r²SCAN ΔSCF on r²SCAN+rVV10 geometries predicts that a C atom (in C2H5S; bonded to 3 H and C) of reacted EtSH (split into C2H5S (on Zn) and H (on O)) on bare wurtzite ZnO(10-10) surface (at a coverage of 0.75/nm²) (remark: not checked against measurements; other products may be lower) has a C 1s CLS (reference: C bonded to 3 H and C in gas-phase C2H5SH) of -1.05 eV, an initial-state part of the C 1s shift (relative to C bonded to 3 H and C in gaseous EtSH) of 0.49 eV and a final-state (screening) part of the C 1s shift (relative to C bonded to 3 H and C in gaseous EtSH) of -1.54 eV.